crystal, case, functional, Cu-Cu bond length (min) [Å], max. Cu-Cu bond distance [Å], bond length between surface Cu and adsorbate O [Å]
bare Cu(111), "surface Cu atom (bonded to 9 Cu, and to O of the adsorbate; 0.1 Å above the adsorbate-free surface's top heavy atom) beside intact adsorbed HCOOH, coverage 1.14 per nm²", r2SCAN+rVV10, 2.53, 2.58, 2.10